First-principles data

C₁₃H₁₅N₅O₂S [P-1] | r2SCAN+rVV10 | ΔE(VB1–VB2): 0.00 eV
Li2CaUTe4 [P2/m] | hybrid DFT (HSE06) | calculated smallest direct gap: 1.82 eV